{"formula": "the third intermediate in the aqueous cleavage of the Si-O bond of SiF3-OSi(OH)3 (a cluster model of SiO2) by HF2⁻ with NH4⁺", "case": "3 further explicit waters, etchant at 1 mol/L, its parts already together, associative path; at this point: adduct", "xc": "ωB97M-V/SMD//B3LYP-D4", "Wiberg bond index of the Si–O bond to the leaving group": 0.36, "IAO charge on the central Si atom [e]": 2.01, "IAO partial charge of the leaving oxygen atom [e]": -0.85}
{"formula": "Si(CH3)(OH)2-OSiH3 (solvent: water)", "case": "before any attack on the bond shown by the dash", "xc": "ωB97M-V/SMD//B3LYP-D4", "Wiberg bond index of the Si–O bond to the leaving group": 0.72, "IAO charge on the central Si atom [e]": 1.86, "IAO partial charge of the leaving oxygen atom [e]": -1.02, "highest occupied MO energy [eV]": -10.980, "LUMO level (possibly a diffuse orbital) [eV]": 0.730}
{"formula": "intermediate in the aqueous cleavage of the Si-O bond of Si(CH3)3-OSi(OH)3 (a cluster model of a silylated oxide or low-k film) by acetic acid", "case": "3 further explicit waters, etchant at 1 mol/L, associative path; at this point: adduct", "xc": "ωB97M-V/SMD//B3LYP-D4", "Wiberg bond index of the Si–O bond to the leaving group": 0.39, "IAO charge on the central Si atom [e]": 1.48, "IAO partial charge of the leaving oxygen atom [e]": -0.99}
{"formula": "the second transition state in the aqueous cleavage of the Si-O bond of Si(OH)3-OSi(OH)3 (a cluster model of SiO2) by F⁻ with NH4⁺", "case": "3 further explicit waters, etchant at 1 mol/L, its parts already together, associative path; at this point: Si-O breaks", "xc": "ωB97M-V/SMD//B3LYP-D4", "Wiberg bond index of the Si–O bond to the leaving group": 0.20, "IAO charge on the central Si atom [e]": 1.94, "IAO partial charge of the leaving oxygen atom [e]": -1.06}
{"formula": "first transition state in the aqueous cleavage of the Si-O bond of Si(CH3)3-OSiH3 (a cluster model of a low-k organosilicate) by F⁻", "case": "3 further explicit waters, etchant at 1 mol/L, associative path; at this point: Si-F forms", "xc": "ωB97M-V/SMD//B3LYP-D4", "Wiberg bond index of the Si–O bond to the leaving group": 0.55, "IAO charge on the central Si atom [e]": 1.54, "IAO partial charge of the leaving oxygen atom [e]": -1.02, "WBI(Si–F, forming)": 0.18}
{"formula": "the fourth transition state in the aqueous cleavage of the Si-O bond of Si(OSi(OH)3)F2-OSi(OH)3 (a cluster model of SiO2) by F⁻", "case": "3 further explicit waters, etchant at 1 mol/L, associative path; at this point: H transfer", "xc": "ωB97M-V/SMD//B3LYP-D4", "Wiberg bond index of the Si–O bond to the leaving group": 0.56, "IAO charge on the central Si atom [e]": 1.92, "IAO partial charge of the leaving oxygen atom [e]": -1.04}
{"formula": "the intermediate in the aqueous cleavage of the Si-O bond of Si(OSiH3)2(CH3)-OSiH3 (a cluster model of a low-k organosilicate) by HF2⁻", "case": "3 further explicit waters, etchant at 1 mol/L, associative path; at this point: adduct", "xc": "ωB97M-V/SMD//B3LYP-D4", "Wiberg bond index of the Si–O bond to the leaving group": 0.45, "IAO charge on the central Si atom [e]": 1.79, "IAO partial charge of the leaving oxygen atom [e]": -0.96, "Wiberg bond order (WBO) of the new silicon–fluorine bond": 0.43}
{"formula": "second intermediate in the aqueous cleavage of the Si-O bond of Si(OH)F2-OSiH3 (a cluster model of SiO2) by F⁻", "case": "6 further explicit waters, etchant at 1 mol/L, associative path; at this point: adduct", "xc": "ωB97M-V/SMD//B3LYP-D4", "Wiberg bond index of the Si–O bond to the leaving group": 0.54, "IAO charge on the central Si atom [e]": 1.93, "IAO partial charge of the leaving oxygen atom [e]": -1.02}
{"formula": "first transition state for Si-O bond breaking in aqueous etching of SiO2 (cluster model Si(OSiH3)3-OH, H2O attack assisted by H3PO4)", "case": "3 further explicit waters, etchant at 1 mol/L, associative path; at this point: Si-O forms and 2 H transfers", "xc": "ωB97M-V/SMD//B3LYP-D4", "Wiberg bond index of the Si–O bond to the leaving group": 0.57, "IAO charge on the central Si atom [e]": 1.88, "IAO partial charge of the leaving oxygen atom [e]": -0.72, "WBI(Si–O, forming)": 0.49}
{"formula": "third transition state for Si–O bond cleavage in Si(OSiH3)2F-OSiH3 (SiO2 cluster model) by NH3 in water", "case": "3 further explicit waters, etchant at 1 mol/L, associative path; at this point: 3 H transfers", "xc": "ωB97M-V/SMD//B3LYP-D4", "Wiberg bond index of the Si–O bond to the leaving group": 0.55, "IAO charge on the central Si atom [e]": 1.82, "IAO partial charge of the leaving oxygen atom [e]": -1.02}
{"formula": "intermediate formed during Si–O scission of the SiO2 model cluster Si(OSiH3)(OH)2-OSiH3 by aqueous HF", "case": "no further explicit waters, etchant at 1 mol/L, associative path; at this point: adduct", "xc": "ωB97M-V/SMD//B3LYP-D4", "Wiberg bond index of the Si–O bond to the leaving group": 0.70, "IAO charge on the central Si atom [e]": 1.94, "IAO partial charge of the leaving oxygen atom [e]": -1.02, "Wiberg bond order (WBO) of the new silicon–fluorine bond": 0.53}
{"formula": "third transition state in the aqueous cleavage of the Si-O bond of SiF3-OSi(CH3)3 (a cluster model of a silylated oxide or low-k film) by HF2⁻", "case": "3 further explicit waters, etchant at 1 mol/L, associative path; at this point: Si-O breaks", "xc": "ωB97M-V/SMD//B3LYP-D4", "Wiberg bond index of the Si–O bond to the leaving group": 0.04, "IAO charge on the central Si atom [e]": 2.08, "IAO partial charge of the leaving oxygen atom [e]": -0.87}
{"formula": "third intermediate in the aqueous cleavage of the Si-O bond of Si(OSiH3)2F-OSiH3 (a cluster model of SiO2) by water", "case": "3 further explicit waters, in pure water, associative path; at this point: adduct", "xc": "ωB97M-V/SMD//B3LYP-D4", "Wiberg bond index of the Si–O bond to the leaving group": 0.35, "IAO charge on the central Si atom [e]": 1.93, "IAO partial charge of the leaving oxygen atom [e]": -0.85}
{"formula": "the second transition state in the aqueous cleavage of the Si-O bond of Si(OH)3-OSi(OH)3 (a cluster model of SiO2) by F⁻", "case": "6 further explicit waters, etchant at 1 mol/L, associative path; at this point: Si-O breaks", "xc": "ωB97M-V/SMD//B3LYP-D4", "Wiberg bond index of the Si–O bond to the leaving group": 0.20, "IAO charge on the central Si atom [e]": 1.95, "IAO partial charge of the leaving oxygen atom [e]": -1.05}
{"formula": "the fourth transition state in the aqueous cleavage of the Si-O bond of SiF3-OSiH3 (a cluster model of SiO2) by HCl", "case": "3 further explicit waters, etchant at 1 mol/L, its parts already together, associative path; at this point: Si-O breaks and H transfer", "xc": "ωB97M-V/SMD//B3LYP-D4", "Wiberg bond index of the Si–O bond to the leaving group": 0.07, "IAO charge on the central Si atom [e]": 1.89, "IAO partial charge of the leaving oxygen atom [e]": -0.90}
{"formula": "second transition state in the aqueous cleavage of the Si-O bond of Si(OH)3-OHf(OH)3 (a cluster model of a silicate of Hf) by HF", "case": "3 further explicit waters, etchant at 1 mol/L, associative path; at this point: 2 H transfers", "xc": "ωB97M-V/SMD//B3LYP-D4", "Wiberg bond index of the Si–O bond to the leaving group": 0.59, "IAO charge on the central Si atom [e]": 1.90, "IAO partial charge of the leaving oxygen atom [e]": -0.96}
{"formula": "intermediate in the aqueous cleavage of the Si-O bond of Si(OH)F2-OSiH3 (a cluster model of SiO2) by water (helped by ethylenediamine)", "case": "3 further explicit waters, etchant at 1 mol/L, associative path; at this point: adduct", "xc": "ωB97M-V/SMD//B3LYP-D4", "Wiberg bond index of the Si–O bond to the leaving group": 0.65, "IAO charge on the central Si atom [e]": 1.90, "IAO partial charge of the leaving oxygen atom [e]": -1.03}
{"formula": "second transition state in the aqueous cleavage of the Si-O bond of Si(OSiH3)F2-OSiH3 (a cluster model of SiO2) by HO2⁻ (keeping its O-O bond)", "case": "3 further explicit waters, etchant at 1 mol/L, associative path; at this point: Si-O forms", "xc": "ωB97M-V/SMD//B3LYP-D4", "Wiberg bond index of the Si–O bond to the leaving group": 0.58, "IAO charge on the central Si atom [e]": 1.92, "IAO partial charge of the leaving oxygen atom [e]": -1.00, "WBI(Si–O, forming)": 0.10}
{"formula": "first transition state in the aqueous cleavage of the Si-O bond of Si(CH3)(OH)2-OSiH3 (a cluster model of a low-k organosilicate) by water (helped by NH4⁺)", "case": "3 further explicit waters, etchant at 1 mol/L, associative path; at this point: Si-O forms and 2 H transfers", "xc": "ωB97M-V/SMD//B3LYP-D4", "Wiberg bond index of the Si–O bond to the leaving group": 0.49, "IAO charge on the central Si atom [e]": 1.76, "IAO partial charge of the leaving oxygen atom [e]": -1.02, "WBI(Si–O, forming)": 0.51}
{"formula": "second transition structure along the aqueous reaction pathway for water-induced Si–O scission in SiO2 modeled as a Si(OSiH3)F2-OSiH3 cluster", "case": "3 further explicit waters, in pure water, associative path; at this point: H transfer", "xc": "ωB97M-V/SMD//B3LYP-D4", "Wiberg bond index of the Si–O bond to the leaving group": 0.69, "IAO charge on the central Si atom [e]": 1.95, "IAO partial charge of the leaving oxygen atom [e]": -1.02}
{"formula": "the second transition state in the aqueous cleavage of the Si-O bond of Si(OSiH3)F2-OSiH3 (a cluster model of SiO2) by HCl", "case": "3 further explicit waters, etchant at 1 mol/L, its parts already together, associative path; at this point: Si-Cl forms and H transfer", "xc": "ωB97M-V/SMD//B3LYP-D4", "Wiberg bond index of the Si–O bond to the leaving group": 0.51, "IAO charge on the central Si atom [e]": 1.86, "IAO partial charge of the leaving oxygen atom [e]": -0.92, "WBI(Si–Cl, forming)": 0.36}
{"formula": "intermediate in the aqueous cleavage of the Si-O bond of Si(OH)F2-OSiH3 (a cluster model of SiO2) by water (helped by NH3)", "case": "3 further explicit waters, etchant at 1 mol/L, associative path; at this point: adduct", "xc": "ωB97M-V/SMD//B3LYP-D4", "Wiberg bond index of the Si–O bond to the leaving group": 0.68, "IAO charge on the central Si atom [e]": 1.95, "IAO partial charge of the leaving oxygen atom [e]": -1.03}
{"formula": "third transition state in the aqueous cleavage of the Si-O bond of Si(OH)3-OPO(OH)2 (a cluster model of phosphosilicate glass) by acid hydrolysis with H3O⁺", "case": "3 further explicit waters, etchant at 1 mol/L, associative path; at this point: Si-O breaks", "xc": "ωB97M-V/SMD//B3LYP-D4", "Wiberg bond index of the Si–O bond to the leaving group": 0.30, "IAO charge on the central Si atom [e]": 1.90, "IAO partial charge of the leaving oxygen atom [e]": -0.99}
{"formula": "third intermediate in the aqueous cleavage of the Si-O bond of Si(OH)F2-OSiH3 (a cluster model of SiO2) by NH2OH (by its O)", "case": "3 further explicit waters, etchant at 1 mol/L, associative path; at this point: adduct", "xc": "ωB97M-V/SMD//B3LYP-D4", "Wiberg bond index of the Si–O bond to the leaving group": 0.37, "IAO charge on the central Si atom [e]": 1.89, "IAO partial charge of the leaving oxygen atom [e]": -0.83}
{"formula": "second transition state in the aqueous cleavage of the Si-O bond of SiF3-OAs(OH)2 (a cluster model of arsenic-doped oxide) by HF with H3O⁺", "case": "3 further explicit waters, etchant at 1 mol/L, its parts already together, associative path; at this point: 2 H transfers", "xc": "ωB97M-V/SMD//B3LYP-D4", "Wiberg bond index of the Si–O bond to the leaving group": 0.61, "IAO charge on the central Si atom [e]": 2.06, "IAO partial charge of the leaving oxygen atom [e]": -0.84}
{"formula": "second transition state in the aqueous cleavage of the Si-O bond of SiF3-OB(OH)2 (a cluster model of borosilicate glass) by HF", "case": "3 further explicit waters, etchant at 1 mol/L, associative path; at this point: Si-O forms and H transfer", "xc": "ωB97M-V/SMD//B3LYP-D4", "Wiberg bond index of the Si–O bond to the leaving group": 0.59, "IAO charge on the central Si atom [e]": 2.02, "IAO partial charge of the leaving oxygen atom [e]": -0.87, "WBI(Si–O, forming)": 0.18}
{"formula": "the first intermediate in the aqueous cleavage of the Si-O bond of Si(OH)-O at a corner of the prism Si6O9, on the edge between its two triangles, whose other corners bear H (a cluster model of SiO2) by acid hydrolysis with H3O⁺", "case": "3 further explicit waters, etchant at 1 mol/L, associative path; at this point: adduct", "xc": "ωB97M-V/SMD//B3LYP-D4", "Wiberg bond index of the Si–O bond to the leaving group": 0.67, "IAO charge on the central Si atom [e]": 1.89, "IAO partial charge of the leaving oxygen atom [e]": -1.01}
{"formula": "second intermediate in Si–O bond cleavage of Si(OSiH3)F2-OSiH3 (SiO2 cluster model) by H3PO4 in water", "case": "3 further explicit waters, etchant at 1 mol/L, associative path; at this point: adduct", "xc": "ωB97M-V/SMD//B3LYP-D4", "Wiberg bond index of the Si–O bond to the leaving group": 0.40, "IAO charge on the central Si atom [e]": 1.99, "IAO partial charge of the leaving oxygen atom [e]": -0.84}
{"formula": "the transition state in the aqueous cleavage of the Si-O bond of Si(OSiH3)(CH3)2-OSiH3 (a cluster model of a low-k organosilicate) by F⁻", "case": "3 further explicit waters, etchant at 1 mol/L, direct path with no adduct; at this point: Si-F forms and Si-O breaks", "xc": "ωB97M-V/SMD//B3LYP-D4", "Wiberg bond index of the Si–O bond to the leaving group": 0.09, "IAO charge on the central Si atom [e]": 1.73, "IAO partial charge of the leaving oxygen atom [e]": -1.20, "WBI(Si–F, forming)": 0.53}
{"formula": "first transition state in the aqueous cleavage of the Si-O bond of Si(OH)2F-OSi(OH)3 (a cluster model of SiO2) by HF with H3PO4", "case": "3 further explicit waters, etchant at 1 mol/L, its parts already together, associative path; at this point: Si-F forms and H transfer", "xc": "ωB97M-V/SMD//B3LYP-D4", "Wiberg bond index of the Si–O bond to the leaving group": 0.70, "IAO charge on the central Si atom [e]": 1.98, "IAO partial charge of the leaving oxygen atom [e]": -1.02, "WBI(Si–F, forming)": 0.20}
{"formula": "third transition state in the aqueous cleavage of the Si-O bond of Si(OH)F2-OSiH3 (a cluster model of SiO2) by acid hydrolysis with H3O⁺", "case": "3 further explicit waters, etchant at 1 mol/L, associative path; at this point: H transfer", "xc": "ωB97M-V/SMD//B3LYP-D4", "Wiberg bond index of the Si–O bond to the leaving group": 0.39, "IAO charge on the central Si atom [e]": 2.00, "IAO partial charge of the leaving oxygen atom [e]": -0.83}
{"formula": "first transition state in the aqueous cleavage of the Si-O bond of Si(OH)2(O⁻)-OSiH3 (a cluster model of SiO2 in an alkali) by HF", "case": "3 further explicit waters, etchant at 1 mol/L, associative path; at this point: Si-F forms", "xc": "ωB97M-V/SMD//B3LYP-D4", "Wiberg bond index of the Si–O bond to the leaving group": 0.62, "IAO charge on the central Si atom [e]": 1.90, "IAO partial charge of the leaving oxygen atom [e]": -1.04, "WBI(Si–F, forming)": 0.23}